O-site vacancy in a low-density amorphous InGaZnO4 model (5.24 g/cm³), 168-atom model no. 6, EF = E_CBM, chemical potential from ½O2 / HISS (remark: a learned potential made the glass; not checked against measurements; corrected for the glass's own relaxation) / formation energy at the most stable site (charge +2): 3.45 eV